Computed values

HSE06 hybrid DFT run on MgZn₄S₄Se in Imm2, (100) slab, film thickness 5.8 Å finished: ionization energy = 6.3 eV
LDA+SOC run on intermetallic TiAu₂Cu in P4/mmm finished: density of states within about 0.2 eV of the Fermi level = 0.813 states/eV per atom, largest spin moment on one atom = 0.083 μB, largest orbital moment on one atom, in size = 0.003 μB
HISS run on intermetallic Ta₃Mo, (100) thin film, approx. thickness: 9 Å, orientation: {110} (parent cubic basis), substitution: V for outermost Mo finished: density of states within about 0.2 eV of the Fermi level = 0.798 states/eV per atom
r2SCAN+D4 run on GaAlSe₃ (gallium aluminum selenide) in Cmc2₁, atomically thin sheet, 1-layer-thick film finished: calculated band gap = 2.5 eV
HSE06 hybrid DFT run on intermetallic ScRuNiZn in F4̄3m, (110) slab, film thickness 8.6 Å (remark: doubtful: it includes the strain energy of another functional's geometry) finished: surface energy = 1.7 J/m²
DFT (PBEsol) run on Ag2GeS3 in Cm, Mg substituting for Ag, 1 in 12 (remark: doubtful) finished: substitution energy = -1.8 eV
r2SCAN meta-GGA run on Nb5SiAs2 in C2/c, neutral As-on-Si antisite, 32-atom cell, from the pure elements finished: formation energy = 0.9 eV
DFT (PBEsol) run on Zr3Fe3NiGe2 in P31m, Al substituting for Ge, 1 in 6 (remark: doubtful: it relaxed to a cell whose proportions differ from the given one's by over 8%) finished: density of states within about 0.4 eV of the Fermi level = 0.927 states/eV per atom, spin polarisation near the Fermi level = -18.07 %, net spin moment of the cell = 3.869 μB, largest spin moment on one atom = 0.957 μB
DFT-LDA run on Ge3SSeTe in Cm, (010) surface, 9.9 Å film finished: calculated smallest direct gap = 0.733 eV
r2SCAN meta-GGA run on La₃CBi in Pm3̄m finished: Poisson's ratio (Hill average) = 0.245, longitudinal speed of sound in a polycrystal = 3.971 km/s, transverse speed of sound in a polycrystal = 2.308 km/s, elastic Debye temperature = 249.4 K
r2SCAN meta-GGA run on intermetallic LaPd₄Sn₆, (001) thin film, thickness t ≈ 10 Å (ordered-cell indices) finished: calculated band gap = 0.0 eV
DFT (PBEsol) run on Nb₂VS₆ (niobium vanadium sulfide) in Cm finished: density of states within about 0.4 eV of the Fermi level = 0.581 states/eV per atom, spin polarisation near the Fermi level = -13.42 %, largest spin moment on one atom = 1.157 μB